Computed values

We ran PBEsol on TaNb6WC4 [P3m1] and found that its electronic DOS in a window of about ±0.4 eV centered on the Fermi energy is 0.448 states/eV per atom.
When Mg₂CdGe₄O₇ [R3m] is calculated with SOGGA, the electronic DOS in a window of about ±0.4 eV centered on the Fermi energy is 0.232 states/eV per atom.